thermal ALD of CoSi2 on Co/Si-terminated CoSi2(110) from Co(iPr-dad)2, then SiH4, doses: 10 Pa for 2 s then 100 Pa for 10 s, with 5 s purges, iPr-dad: 1,4-diisopropyl-1,4-diazabutadiene
functional: a mean-field microkinetic model on RPBE//rev-vdW-DF2 (worse than guessing on published processes)
remark: this model missed its lab check; the model has no sink for the precursor's carbon, so any that stays limits growth; no growth of CoSi2; that may be false, as this functional puts deposition too far uphill
net Co atom uptake per ALD cycle at 200 °C: 0.00 atoms/nm²
net Si atom uptake per ALD cycle at 200 °C: 0.00 atoms/nm²
net Co atom uptake per ALD cycle at 300 °C: 0.00 atoms/nm²
net Si atom uptake per ALD cycle at 300 °C: 0.00 atoms/nm²
net Co atom uptake per ALD cycle at 400 °C: 0.00 atoms/nm²
net Si atom uptake per ALD cycle at 400 °C: 0.00 atoms/nm²